DFT results

Q: What does PBE0@PBE give for the (11-20) surface of Al2As2GaP (space group P3m1, trigonal) (5.9 Å film)?
A: The conduction band minimum below the vacuum level is 4.51 eV.

Q: What does HSE06@PBE give for the (11-20) surface of delafossite AgInO2 (space group R-3m) (9.9 Å film)?
A: The conduction band minimum below the vacuum level is 4.51 eV.

Task: estimate the DFT-PBE result for the (001) surface of PtSiS (space group P213) (5.8 Å film).
Answer: conduction band minimum below the vacuum level 4.63 eV

Q: What does PBE+D3(BJ) give for a sheet of α-BrNZr (2 layers)?
A: The conduction band minimum below the vacuum level is 4.56 eV.